DFT results

When an O atom (in C9H21O3Ti; bonded to C and Ti; accepting an H bond from O; one of 2 alike) of the adsorbed product of the step O-H* + Ti(OiPr)4 → O-Ti(OiPr)3* + iPrOH on a-HfO2 with OH coverage of 6.7 nm⁻² (adsorption density 0.84 nm⁻²) is calculated with r2SCAN on r2SCAN+rVV10 geometries (remark: one small patch, and a learned potential made the glass; the product may have lower forms), the ground-state Bader charge of O is -1.19 e, the Q_Bader of O (final state, incl. core-hole charge) is -0.72 e, the extra electrons in the adsorbate's Bader volumes with the core hole relative to the ground state (overestimate of charge transfer) is 0.20 and the max–min spread in initial-state O 1s chemical shifts among like atoms is 0.13 eV.

When Ti on Zr's site next to Y on Zr's site in monoclinic ZrO2 [P21/c] (charge -1, atom: O with 1 Ti at 1.82 Å, 1 Zr at 2.18 Å and 1 Y at 2.26 Å, 1.8 Å from the defect) is calculated with DFT-r2SCAN, the ground-state Bader charge of O is -1.22 e and the Δq_Bader(O) relative to the pristine bulk is 0.08 e.

We ran r2SCAN on r2SCAN+rVV10 geometries on an O atom (in C3H9O4Si; bonded to O and Si) of the adsorbed product of the step O-SiMe2(OMe)* + O3 → O-SiMe(OMe)(OOOMe)* (earlier: SiMe2(OMe)2 binds at O-H and loses OMe as MeOH) on α-cristobalite SiO2(101) with 4.9 single silanols per nm² (coverage 0.61 per nm²) (remark: the product may have lower forms) and found that its ground-state Bader charge of O is -0.81 e.